DFT results

Compound	Symmetry	Case	Functional	Result
Ga3As2Sb	P3m1	-	r2SCAN	lattice constant a 4.122 Å; lattice constant c 10.10 Å
titanium vanadium oxide (TiVO4)	Cmmm	Nb_V center, 1 in 4	PBEsol	lattice constant a 6.487 Å; lattice constant b 6.540 Å; lattice constant c 2.917 Å; mean distance from the doped site to its 6 nearest neighbours 1.977 Å; change in volume per atom 2.739 %
ordered CdIn0.5Ga1.5O4	R-3m	N_O center (next to 1 Cd and 3 Ga), 1 in 16	PBEsol	lattice constant a 6.125 Å; lattice constant c 15.64 Å; mean distance from the doped site to its 4 nearest neighbours 2.080 Å; change in volume per atom 0.307 %
GaAl3O6	R3	-	r2SCAN	lattice constant a 4.817 Å; lattice constant c 13.10 Å